At the PBEsol on r2SCAN+rVV10 geometries level, a polar o-phase (Pca21) HfO2 (101) film with 8 layers of metal ions and vacuum on both sides (polar axis c, with 3 HCl taken up on each face per 36 Å² cell) (remark: not checked against measurements; includes the effect of the field from its faces' net charge; it may have no barrier to the lower form; only metastable) shows a surface excess energy per unit area relative to the parent crystal and gaseous HCl at 0 K, averaged over both sides of 0.102 J/m² and an excess energy over the bulk monoclinic (P21/c) polymorph and free HCl molecules at 0 K of 88.9 meV per cation.
At the one-shot HSE06 on r2SCAN+rVV10 orbitals and geometries level, a free-standing (001) film of 6 cation layers cut from polar orthorhombic (Pca21) Hf0.5Zr0.5O2 (polar axis c, Hf and Zr in alternate planes, with 1 H2O taken up on each face per 26 Å² cell, faces named by its polarization as cut) (remark: not checked against measurements; the film left that phase as it relaxed, and what it became depends on the search) shows a surface excess energy per unit area relative to the parent crystal and gaseous H2O at 0 K, averaged over both sides of 0.391 J/m² and an excess energy over the bulk monoclinic (P21/c) polymorph and free H2O molecules at 0 K of 174.2 meV per cation.